DFT results

1. Pa3Co3Sb4 in I-43d: r2SCAN, from the elastic constants polycrystalline longitudinal sound velocity 4.57 km s⁻¹, vt (polycrystal) 2.52 km s⁻¹, ΘD (elastic) 306 K
2. Rb4UO5 in I4, No. 79: r2SCAN, from the elastic constants polycrystalline longitudinal sound velocity 2.82 km s⁻¹, vt (polycrystal) 1.61 km s⁻¹, ΘD (elastic) 189 K
3. orthorhombic iron disulfide: r2SCAN+rVV10, from the elastic constants polycrystalline longitudinal sound velocity 8.35 km s⁻¹, vt (polycrystal) 5.29 km s⁻¹, ΘD (elastic) 727 K [experiment: FeS2 (phase not stated): Debye temperature = 630 K (calorimetric, fit at T near theta/2); FeS2 (pyrite, Pa-3): longitudinal speed of sound = 8.1 km/s, transverse speed of sound = 5.45 km/s]
4. MgB2C2 in Pbcn: r2SCAN, from the elastic constants polycrystalline longitudinal sound velocity 11.29 km s⁻¹, vt (polycrystal) 6.73 km s⁻¹, ΘD (elastic) 914 K